Calculated properties

H/Si(100)-(2×1) at 1 ML coverage (one H on each dimerized Si), band of the Si-H stretch of SiH bonded to three Si (2 modes per cell) at the reacting site after the step Si-H* + Si(nPr)Cl3 → Si-Si(nPr)Cl2* + HCl, 1.2 nm² cell
functional: DFT (PBEsol)
remark: not checked against measurements; the product may have lower forms
IR intensity per cell from the dynamic dipole normal to the surface: 14 km/mol

amorphous SiO2 surface with 4.1 OH groups per nm², band of the bend of CH bonded to two C and Hf (the 2nd highest in wavenumber of 6 such; one mode per cell) at the reacting site after the step O-H* + O-Hf(C5H5)(NMe2)2* → (O)2Hf(C5H5)(NMe2)* + HNMe2 (earlier: HfCp(NMe2)3 binds at O-H and loses NMe2 as HNMe2), 1.5 nm² cell
functional: DFT (PBEsol)
remark: not checked against measurements; one small patch, and a learned potential made the glass; the product may have lower forms
IR intensity per cell from the dynamic dipole normal to the surface: 0.1 km/mol